Simulation summary

At the SG4 level, TaNb2AsSb2 (No. 44) shows a V/N of 19.5 Å^3/atom.
At the LDA level, AgGa2AsTe2 (No. 119) shows a ΔH_f of -0.22 eV/atom.
According to r2SCAN, magnesium cadmium selenide (Mg2Cd3Se5) (No. 119) (under biaxial strain of +0.5% in the (001) plane) has a lowest q = 0 optical phonon frequency ν_opt (minus sign if imaginary) of 37.35 cm^-1, a mean electronic dielectric constant ε_∞ of 5.421 and a directionally averaged long-wavelength refractive index of 2.328.
At the r2SCAN level, Y3Rh2Ag intermetallic (No. 123) (under biaxial strain of +0.75% in the (001) plane) (remark: without LO-TO splitting) shows a maximum zone-center phonon frequency (no LO-TO splitting) of 193 cm^-1.
At the DD-RSH-CAM level, NaBa4CuC2O10 (No. 121) (at 3 GPa) shows a theoretical lowest direct bandgap of 5.812 eV.
According to PBEsol, MoRuNi2 intermetallic (No. 119) has a near-Fermi-level density of states (DOS, window half-width ≈ 0.2 eV) of 1.010 states/eV per atom, a mean carrier speed at the Fermi energy of 2.653 10⁵ m/s, a G_H of 112.3 GPa, a Hill-averaged Young's modulus of 297.2 GPa, a c11 of 356.5 GPa and a c12 of 243.3 GPa.
At the GW (G0W0@PBE) level, Al3BP4 (No. 25) shows a theoretical lowest direct bandgap of 1.752 eV.
At the optB86b-vdW level, InB4PSb2As2 (No. 1) (remark: doubtful) shows a CBM effective mass of 0.39 m_e.
At the PBEsol level, MgIn2SnS4 (I-42m) shows a ΔH_f of -0.57 eV/atom.
At the GW (G0W0@r2SCAN) level, calcium indium chloride (CaInCl3) (No. 63) shows a theoretical lowest direct bandgap of 5.689 eV.
According to r2SCAN, BaAuIn3 intermetallic (No. 107) (under biaxial strain of -2% in the (110) plane) has an a of 4.815 Å, a lattice constant c of 11.80 Å, a calculated density of 8.245 g/cm3, an average distance from each atom to its closest neighbor of 2.918 Å, a min. Ba–1NN distance of 3.567 Å and a first-shell Ba bond distance (max.) of 3.867 Å.
According to PET-OMAD-S (machine-learned potential), low cristobalite (silica) has a lowest q = 0 optical phonon frequency ν_opt (minus sign if imaginary) of 34.55 cm^-1.
According to r2SCAN+D3(BJ), SiSeSF5 (No. 8) (remark: doubtful: the cell and its end members may not have kept one structure) has a mixing energy relative to SiSe2F5 and SiS2F5 in the C2/m structure of -7.376 meV atom⁻¹.
According to PBEsol, scandium zinc aluminum oxide (ScZnAlO4) (No. 160) has a c33 of 301.6 GPa, a c44 of 62.83 GPa, a VRH Poisson's ratio of 0.331, a v_L (polycrystal) of 7.927 km/s, a S-wave velocity of the polycrystalline material of 3.983 km/s and a Debye temperature Θ_D from the average sound velocity of 602.7 K.
At the r2SCAN level, YNi2Al3 intermetallic (No. 191) shows a V/N of 15.7 Å^3/atom.
At the rVV10 level, HfRuI4Br2 (No. 12) shows a V/N of 33.5 Å^3/atom.
At the MACE-MPA-0 (machine-learned potential) level, Y4MgAg intermetallic (No. 123) shows a V/N of 28.5 Å^3/atom.
At the WC level, yttrium silver silicide (Y2AgSi) (No. 225) shows a V/N of 21.9 Å^3/atom.
At the PBEsol level, W2Cu intermetallic (No. 69) shows a near-Fermi-level density of states (DOS, window half-width ≈ 0.2 eV) of 0.608 states/eV per atom, a mean carrier speed at the Fermi energy of 5.550 10⁵ m/s, a G_H of 89.35 GPa, a Hill-averaged Young's modulus of 240.6 GPa, a VRH Poisson's ratio of 0.347 and a v_L (polycrystal) of 4.799 km/s.
According to r2SCAN, Ti4Si3Ge (No. 8) has a theoretical E_g of 0.00 eV.
According to CHGNet 0.3.0 (machine-learned potential), barium lead lutetium oxide (BaPbLu4O8) (No. 38) (+3% (001) biaxial strain, out-of-plane dimension fixed) has an E_strain of 17.62 meV atom⁻¹ and a direction-averaged in-plane stress σ_ip (positive for tension) of 6.415 GPa.
At the PBEsol level, MgBi2O6 (P-31m) shows a G_H of 47.13 GPa, a Hill-averaged Young's modulus of 122.8 GPa, a c11 of 214.2 GPa, a c12 of 114.4 GPa and a c13 of 62.01 GPa.
According to rev-vdW-DF2, Cd2ZnSeTe2 (Cm) (remark: doubtful: it includes the strain energy of another functional's geometry) has a ΔH_f of -0.54 eV/atom.
According to rVV10, platinum indium fluoride (PtInF6) (No. 12) has a V/N of 14.5 Å^3/atom.